Within r2SCAN, AgAu14Al [P4/mmm] is found to have a plasma frequency ω_p of 6.98 eV, a root mean square (RMS) electron velocity on the Fermi surface of 10.8 ×10⁵ m/s, a ρ_0 × λ of 11.3 ×10⁻¹⁶ Ω m², a minimum plasma frequency of 6.88 eV, a largest principal plasma frequency of 7.03 eV and a ρ_0λ along the best axis of 11.3 ×10⁻¹⁶ Ω m². Within r2SCAN+rVV10, Ta2WS6 [C2/m] is found to have a plasma frequency ω_p of 1.82 eV, a root mean square (RMS) electron velocity on the Fermi surface of 2.95 ×10⁵ m/s, a ρ_0 × λ of 47.2 ×10⁻¹⁶ Ω m², a minimum plasma frequency of 0.98 eV, a largest principal plasma frequency of 2.73 eV and a ρ_0λ along the best axis of 22.6 ×10⁻¹⁶ Ω m². Within r2SCAN, NiZr2S4 [Fd-3m] is found to have a plasma frequency ω_p of 1.11 eV, a root mean square (RMS) electron velocity on the Fermi surface of 2.16 ×10⁵ m/s and a ρ_0 × λ of 91.9 ×10⁻¹⁶ Ω m². Ba7SrPt3 [Cm] was studied in r2SCAN+rVV10, where its plasma frequency ω_p equals 1.77 eV, its root mean square (RMS) electron velocity on the Fermi surface equals 3.12 ×10⁵ m/s, its ρ_0 × λ equals 54.0 ×10⁻¹⁶ Ω m², its minimum plasma frequency equals 1.59 eV, its largest principal plasma frequency equals 1.91 eV and its ρ_0λ along the best axis equals 48.2 ×10⁻¹⁶ Ω m².